First-principles data

the (110) magnesium oxide surface (14.9 Å film) was studied in DFT-LDA, where its IP equals 4.97 eV. As measured, MgO (Fm-3m) has an ionisation energy of 6.7 eV (MIES).
the (001) α-cristobalite-like carbon dioxide surface (4.2 Å film) was studied in DFT (PBE), where its IP equals 9.01 eV.
the (001) ordered GaP0.5As0.5 surface [C2/m, No. 12] (6.7 Å film) was studied in HSE06@PBE, where its IP equals 5.34 eV.
the (100) rutile hafnia surface [P42/mnm, No. 136] (12.0 Å film) was studied in PBE0@PBE, where its IP equals 9.32 eV.
A 2D sheet of platinum diselenide was studied in DFT (r2SCAN), where its IP equals 6.03 eV.
the (110) AlGaN3Sc surface [I4mm, No. 107] (6.5 Å film) was studied in vdW-DF, where its IP equals 4.14 eV.
Within hybrid DFT (HSE06), the (11-20) ordered ZnS0.5Se0.5 surface [P3m1, No. 156] (7.9 Å film) is found to have an IP of 6.68 eV.
Within DFT (PBEsol), the (0001) A-type lutetia surface [P-3m1, No. 164] (17.3 Å film) is found to have an IP of 6.51 eV.